| formula | case | functional | remark | gallium-69 hyperfine parameter along the principal axis of weakest coupling [MHz] | middle principal value of A(⁶⁹Ga) by magnitude [MHz] | largest-magnitude principal value of the ⁶⁹Ga hyperfine tensor [MHz] |
|---|---|---|---|---|---|---|
| α-GaN | Sr substitutional on Ga, charge +1, spin 1, about Cs symmetry, nucleus: Ga with 4 N at 1.93 to 1.95 Å, 3.33 Å from the atom with the most spin, mean of 2 alike | hybrid DFT (HSE06) | the isotropic part lacks core polarization | -4.07 | -4.79 | -5.06 |
| zinc-blende GaP | antisite Ga on the P sublattice, charge 0, spin 1, about C3v symmetry, nucleus: Ga with 4 Ga at 2.35 to 2.50 Å, part of the defect and with the most spin | hybrid DFT (HSE06) | the ground state is unsure; the isotropic part lacks core polarization | -47.3 | -47.3 | -185 |
| monoclinic Ga2O3 | vanadium substitutional on Ga, charge +1, spin 1/2, on the Ga site with 6 O at a mean 2.00 Å, about Cs symmetry, nucleus: Ga with 4 O at 1.83 to 1.88 Å, 3.47 Å from the atom with the most spin, mean of 2 alike | hybrid DFT (HSE06) | the isotropic part lacks core polarization | 4.00 | 4.21 | 5.97 |